{"formula": "SnZn7", "sg": "Fm-3m, No. 225", "xc": "OFR2", "formation enthalpy [eV/atom]": 0.14}